According to r2SCAN+rVV10, MoTeS [R3m, #160] has a mean Bader basin volume (Mo) of 14.3 Å³, a mean Bader basin volume (Te) of 27.3 Å³ and a mean Bader basin volume (S) of 22.3 Å³.
At the r2SCAN level, LaZnGeF [P4/nmm, #129] shows a plasma frequency of 1.66 eV, a rms Fermi velocity of 5.09 ×10⁵ m/s, a resistivity times mean free path of 98.2 ×10⁻¹⁶ Ω m², a lowest plasma frequency of 0.48 eV, a highest plasma frequency of 2.00 eV and a resistivity times mean free path along best axis of 67.6 ×10⁻¹⁶ Ω m².
According to HSE06, C14H8CdN4O4 [P21/c] has a theoretical least direct gap of 4.55 eV and a theoretical band gap with spin-orbit coupling of 4.40 eV.
According to r2SCAN+rVV10, Ag5PTe2Se4 [Amm2] has a field gradient Vzz (P) of 0.67 ×10²¹ V/m², a field gradient's asymmetry (P) of 0.74, a field gradient Vzz (Te) of 47.3 ×10²¹ V/m² and a field gradient's asymmetry (Te) of 0.31.
According to r2SCAN, Ti2Mn4Al3 [P-3m1] has a formation energy of -0.31 eV/atom.
According to r2SCAN, PuGa6 [P4/nbm] has a largest spin moment within a sphere of 5.21 μB.
According to r2SCAN, Mg4Ir7Sb6 [Im-3m] has a states at Fermi level with spin-orbit coupling of 0.24 per eV per atom.
At the r2SCAN+rVV10 level, NiCoS4 [P2/m] shows a states at the Fermi level of 0.26 per eV per atom.
According to HSE06, CdSnP₁₄ [Pnma, #62] has a theoretical band gap with spin-orbit coupling of 2.02 eV.
At the r2SCAN with spin–orbit coupling level, CdI2-type magnesium iodide [P3̄m1, #164] shows a valence spin splitting of 0.00 meV, a valence spin splitting coefficient α of 0.00 eV Å, a conduction spin splitting of 0.00 meV and a conduction spin splitting coefficient α of 0.00 eV Å.
According to r2SCAN+U+rVV10, Ni(UO2)2(AsO4)2·12H2O [P-1] has a quadrupole coupling size (As) of 6.02 MHz and a highest NQR line (As) of 3.10 MHz.
At the r2SCAN level, FePt2 [Cmcm] shows an interband ε2 (0.5 eV) of 85, an interband ε2 (0.75 eV) of 49, an interband ε2 (1 eV) of 42, an interband ε2 (1.25 eV) of 39, an interband ε2 (1.5 eV) of 38 and an interband ε2 (2 eV) of 32.